Computed values

gas-phase dissociative ionization e⁻ + Pt(CO)2(py) → Pt(CO)(py) + CO⁺ + 2 e⁻, py: pyridine; PBE0-D3(BJ)//ωB97X-D3(BJ) (remark: not checked against measurements); thermochemical threshold energy at 0 K: 14.75 eV
gas-phase dissociative electron attachment e⁻ + SbH2(OtBu) → SbH2⁻ + OtBu; B2GP-PLYP-D3(BJ)//ωB97X-D3(BJ) (remark: not checked against measurements); thermochemical threshold energy at 0 K: 1.55 eV
gas-phase dissociative electron attachment e⁻ + MnCp(CO)(CNMe) → MnCp(CO)⁻ + CNMe, CNMe: methyl isocyanide; ωB97M-V//ωB97X-D3(BJ) (remark: not checked against measurements; a ground state's spin is unsure; spin-contaminated); thermochemical threshold energy at 0 K: 0.54 eV
gas-phase dissociative ionization e⁻ + Co(vtms)(CO)2(NO) → Co(vtms)(CO)(NO)⁺ (rearranged) + CO + 2 e⁻, vtms: vinyltrimethylsilane; PBE0-D3(BJ)//ωB97X-D3(BJ) (remark: not checked against measurements); thermochemical threshold energy at 0 K: 7.92 eV
gas-phase ion-pair formation e⁻ + LaH(OEt)2 → La(OEt)2⁺ + H⁻ + e⁻; B2GP-PLYP-D3(BJ)//ωB97X-D3(BJ) (remark: not checked against measurements); thermochemical threshold energy at 0 K: 6.89 eV
gas-phase dissociative ionization e⁻ + GeCl3(OMe) → GeCl3 + OCH3⁺ (rearranged) + 2 e⁻; CCSD(T)//ωB97X-D3(BJ) (remark: not checked against measurements); thermochemical threshold energy at 0 K: 10.96 eV
gas-phase dissociative ionization e⁻ + PtCpMe3 → PtMe3⁺ + Cp + 2 e⁻; r²SCAN-D4//ωB97X-D3(BJ) (remark: not checked against measurements); thermochemical threshold energy at 0 K: 9.51 eV
gas-phase dissociative ionization e⁻ + SbMe2(OiPr) → SbMe2⁺ + OiPr + 2 e⁻; CCSD(T)//ωB97X-D3(BJ) (remark: not checked against measurements); thermochemical threshold energy at 0 K: 10.64 eV
gas-phase dissociative electron attachment e⁻ + IrCp(CO)(thf) → IrCp(thf)⁻ (as loosely held pieces) + CO, thf: tetrahydrofuran; PBE0-D3(BJ)//ωB97X-D3(BJ) (remark: not checked against measurements; a ground state's spin is unsure); thermochemical threshold energy at 0 K: 2.75 eV
the gas-phase dissociative ionization e⁻ + ScH(tBu)2 → Sc(tBu)2 + H⁺ + 2 e⁻; r²SCAN-D4//ωB97X-D3(BJ) (remark: not checked against measurements); thermochemical threshold energy at 0 K: 16.72 eV
gas-phase dissociative electron attachment e⁻ + As(OH)(OiPr)2 → As(OiPr)2⁻ + OH; r²SCAN-D4//ωB97X-D3(BJ) (remark: not checked against measurements); thermochemical threshold energy at 0 K: 2.84 eV
gas-phase dissociative ionization e⁻ + CrCp(NH2) → CrCp + NH2⁺ + 2 e⁻; PBE0-D3(BJ)//ωB97X-D3(BJ) (remark: not checked against measurements); thermochemical threshold energy at 0 K: 14.76 eV